Crystal	Symmetry	Theory	DOS near EF (about ±0.4 eV) [states/eV per atom]	Spin polarization near the Fermi level [%]	Largest local magnetic moment (spin contribution) [μ_B]
Fe4ZnGaC2	P-6m2	OFR2	0.616	-53.23	1.439